Task: estimate the r2SCAN result for the (111) cubic Mg4Rh7As6 surface (Im-3m) (remark: on the Rh side of (111), C next to Rh, O to Mg and Rh).
Answer: E_a(CO2* dissociation, r2SCAN) 1.47 eV, E_a(CO2(g) dissociative adsorption, r2SCAN) 0.595 eV, E_FS(CO2 dissociation, adjacent fragments, r²SCAN) 0.01 eV and r2SCAN saddle-point energy for CO2 dissociation 0.60 eV

Task: estimate the r2SCAN result for the (001) surface of AcAl12 (I4/mmm).
Answer: work function φ 4.0 eV

Q: What does r²SCAN+rVV10 give for tetragonal AgHg2BSe4 (I-4)?
A: The density ρ is 7.31 g/cm3, the energy relative to competing phases is 49 meV/atom and the cohesive energy of the solid is 2.88 eV atom⁻¹.

Task: estimate the r²SCAN+rVV10 result for monoclinic Bi2O2(SO3) (Pc).
Answer: bulk modulus K 33 GPa

Task: estimate the r2SCAN result for Ag2BeSnS4 (I-4).
Answer: ε_∞ (r2SCAN) 6.70

Task: estimate the r2SCAN result for orthorhombic ThNi2 (Cmmm) (no spin).
Answer: ΔE_f -0.4 eV atom⁻¹

Q: What does r²SCAN+rVV10 give for rhombohedral SnSbTe3 (R3m)?
A: The shear modulus is 10 GPa and the tensile modulus is 26 GPa.

Task: estimate the RPBE result for the (20-21) hexagonal YRh6As4 surface (P-6m2) (remark: on the RhAs side of (20−21), next to Rh).
Answer: RPBE dissociative adsorption energy of H2 (adjacent fragments) -1.48 eV

Task: estimate the r²SCAN+U result for cubic MnHfF6 (Fm-3m).
Answer: largest local moment 4.29 μB, saturation magnetization 0.00 T and energy of the lowest non-ferromagnetic order relative to the ferromagnetic state -1 meV per magnetic atom

Q: What does the study of doping limits (r²SCAN, against HSE06's band edges) give for orthorhombic Mg2TaN3 (Cmc21)?
A: The n-type pinning energy below the CBM is 0.15 eV, the VBM-referenced Fermi energy at the hole-doping limit is 1.20 eV and the max(n-type doping limit below CBM, p-type doping limit above VBM) is 1.20 eV.

Q: What does r2SCAN give for orthorhombic Cu2ZnAl (Pmm2)?
A: The density ρ is 7.09 g/cm3, the energy relative to competing phases is 81 meV/atom, the cohesive energy of the solid is 3.32 eV atom⁻¹ and the density of states at the Fermi level is 0.27 per eV per atom.

Q: What does r2SCAN give for rhombohedral SrHfP2 (R-3m)?
A: The net magnetization is 0.0 μB per atom.